Within ωB97X-D3(BJ), gaseous SiF3(OSiMe3)⁻ (doublet, anion of: trifluoro(trimethylsiloxy)silane) (remark: the ion is at best metastable) is found to have a minimum center–ligand bond length r(Si–F) of 1.647 Å, a center-to-ligand d_max(Si–F) of 1.717 Å, a Si–O distance (center to ligand) of 1.681 Å, a smallest F-Si-F angle (at the central atom) of 93 degrees, a largest F-Si-F angle (at the central atom) of 165 degrees and a smallest F-Si-O angle (at the central atom) of 95 degrees.
gaseous SiF3(OPh)⁻ (doublet, anion of: trifluoro(phenoxy)silane) was studied in ωB97X-D3(BJ) (remark: the ion is at best metastable), where its minimum center–ligand bond length r(Si–F) equals 1.632 Å, its center-to-ligand d_max(Si–F) equals 1.681 Å, its internuclear separation R(Si–O) equals 1.794 Å, its smallest F–Si–F valence angle equals 95 °, its widest angle at silicon between two Si–F bonds equals 105 ° and its min ∠F-Si-O equals 90 °.
Within PBE0-D3(BJ), gaseous SiF3(dmp) (dmp: 3-dimethylaminopropyl) is found to have a shortest Si–F bond distance between the central atom and a ligand of 1.602 Å, a max. Si-F bond length (central atom to ligand) of 1.618 Å, a coordination bond length Si-C, central atom to ligand of 1.869 Å, a coordination bond length Si-N, central atom to ligand of 2.266 Å, a partial charge on the central Si from IAO population analysis of 1.82 e and a Bader partial charge on the Si centre of 3.18 e.